DFT results

## aluminium nitride, Na incorporated on the Al sublattice (Na_Al), net charge +2, S = 1 spin state, roughly trigonal (C_3v)
DD-PBE0 on HSE06 geometries results
remark: the ground state is unsure; may be spin-contaminated
net spin on all the Al atoms: 0.01 electrons
net spin on all the N atoms: 1.91 electrons
net spin on all the Na atoms: 0.08 electrons